Calculated properties

formula; case; method; remark; heaped or upright form energy, taken relative to the flat-lying form [eV]
clean GaAs(110) surface with an adsorbed Zn_2 cluster; unreacted adsorbed state; DFT-PBEsol; the same calculation in r2SCAN+rVV10 missed its lab check; 0.39
Fe_3 on OH-covered monoclinic HfO2(-111) (terminal OH: 2.3 nm⁻², bridging OH: 2.3 nm⁻²); unreacted adsorbed state; DFT-PBEsol; "the same calculation in r2SCAN+rVV10 missed its lab check; may include a change of the surface itself; rests on an intact structure that is metastable against reacting with the surface"; 0.68
a 6-atom Co cluster on monolayer MoTe2; unreacted with the surface; r2SCAN+rVV10; "this method missed its lab check; an atom lies within the surface; a larger cell may hold a lower, longer shape; rests on an intact structure that is metastable against reacting with the surface; the flat form isn't level"; -0.77
adsorbed Fe6 cluster on the basal plane of monolayer 1T-HfS2; unreacted adsorbed state; rev-vdW-DF2; "the same calculation in r2SCAN+rVV10 missed its lab check; rests on an intact structure that is metastable against reacting with the surface; its magnetic state differs between methods; the flat form isn't level"; -0.09
6-atom tantalum cluster on the bare (0001) face of β-Si3N4; unreacted adsorbed state; r2SCAN+rVV10; "this method missed its lab check; an atom lies within the surface; rests on an intact structure that is metastable against reacting with the surface; the surface is metastable, as it has a lower form; the flat form isn't level"; 0.75
Pd_5/CH3–Si(111) (one CH3 on each top-layer Si atom); unreacted adsorbed state; r2SCAN+rVV10; "this method missed its lab check; an atom lies within the surface; may include a change of the surface itself; the lowest form lies wholly beneath the top layer; the two forms lie at unlike depths, so it's no preference of shape; rests on an intact structure that is metastable against reacting with the surface; the flat form isn't level"; 6.50
Mn_4 cluster adsorbed on Al(111); unreacted adsorbed state; RPBE; the same calculation in r2SCAN+rVV10 missed its lab check; 0.58
Sb_3 cluster on TiN(111) with F at 100% of the next-layer N sites; unreacted adsorbed state; DFT-PBEsol; "the same calculation in r2SCAN+rVV10 missed its lab check; an idealized termination"; 0.00